First-principles data

PbZnTe2 in P63mc by r²SCAN+rVV10 => mean atomic volume 33 Å³/atom
VPtTe₄ in P2/m, ε_[100] = -0.8%, uniaxial by PBE+D3(BJ) => DOS within ~0.2 eV of EF 0.594 states/eV per atom, spin polarisation of the electronic states near the Fermi level 46.63 %, maximum spin magnetic moment on a single atom 1.546 Bohr magnetons, E_strain 0.291 meV atom⁻¹, σ_uniaxial (tensile > 0) -0.336 GPa
BST50 in R3m, +2% (0001) biaxial strain by PET-OMat-S+D3(BJ) (machine-learned potential) => mean atomic volume 13 Å³/atom
Hg₂ZnSSe₂ in Cm by MACE-MPA-0 (machine-learned potential) => mean atomic volume 27 Å³/atom
LaPd2As2 in I4/mmm, +4.5% biaxial strain in the (001) plane by r²SCAN => computed band-gap energy 0.0 eV; vs observed: unstrained LaPd2As2 (ThCr2Si2 type, collapsed tetragonal, I4/mmm): band gap 0 eV (a metal, no gap)
Y₂PtZn in P4/mmm by PBEsol => bulk modulus K 87 GPa
WMoS₄ in Pm, +0.75% (001) biaxial strain by LDA => hole conductivity effective mass (directional harmonic mean) 0.634 m_e
TaSi₅C₆ in P3m1 by PET-OMat-S (machine-learned potential) => Hill shear modulus 131.1 GPa, VRH Young's modulus 323.3 GPa, C11 422.6 GPa, C12 100.3 GPa, C13 75.31 GPa, C33 473.9 GPa
Sc3AlN4 in Pm, on the lattice of In3AlN4 by PBEsol (remark: doubtful) => electron effective mass 1.13 m_e
TaMoPt₂Se₈ in P6̄m2, ε_[11̄00] = +1.6%, uniaxial by r²SCAN+rVV10 => mean atomic volume 22 Å³/atom
Co₅Pd in Amm2, +1.5% (001) biaxial strain by MEAM (force field) => mean atomic volume 12 Å³/atom
HfVSiGe in Cm by LDA => computed band-gap energy 0.0 eV
Nb₇Cu₆ in R3̄m by SevenNet-0 (machine-learned potential) => C44 37.72 GPa, Poisson's ratio νH in the Hill approximation 0.388, longitudinal wave speed cL in a polycrystal 5.070 km/s, vt (polycrystal) 2.171 km/s, Debye temperature from elastic constants 295.1 K
Cd₅HgS₂Se₄ in P3m1, +1.6% (0001) biaxial strain by Stillinger-Weber (force field) => E_strain 4.959 meV atom⁻¹, average of the two in-plane principal stresses (tension taken as positive) 1.813 GPa
CoPt₂Cu in I4̄m2 by PBE => DOS within ~0.2 eV of EF 0.975 states/eV per atom, mean Fermi velocity ⟨vF⟩ 2.811 10⁵ m/s, spin polarisation of the electronic states near the Fermi level -53.66 %, maximum spin magnetic moment on a single atom 1.898 Bohr magnetons
KNa₃Ga₆ in I4mm, +3% (001) biaxial strain by LDA => unit-cell parameter a 6.040 Å, c lattice constant 13.17 Å, mass per unit volume 3.639 g/cm^3, mean NN distance 2.767 Å, shortest Ga–X distance (X in the first shell) 2.465 Å, largest Ga–ligand distance in the first coordination shell 3.309 Å
PdPTe in Cm, ε_[100] = +1%, uniaxial by MACE-MPA-0 (machine-learned potential) (remark: doubtful: it relaxed to a cell whose proportions differ from the given one's by over 8%) => mean atomic volume 20 Å³/atom
Li2NbBiO6 in R3, -1% biaxial strain in the (0001) plane by PBE => computed band-gap energy 0.0 eV
In₂LiGe in F4̄3m by PBE => lowest zone-center optical phonon frequency (negative if imaginary) 69.46 1/cm
WMo₃S₈ in Pmm2, +1.5% (010) biaxial strain by GFN1-xTB (tight binding) (remark: doubtful: it relaxed to a cell whose proportions differ from the given one's by over 8%) => computed direct band gap 1.085 eV
B3NP2 in P3m1 by PBE (remark: doubtful) => electron effective mass 0.43 m_e
GePb₂C₂Sn in P3m1 by revPBE => DOS within ~0.2 eV of EF 0.220 states/eV per atom
WRe in Cmmm by PBE => bulk modulus K 331 GPa
HfGeO4 in P-4m2 by vdW-DF-C09 => computed direct band gap 1.107 eV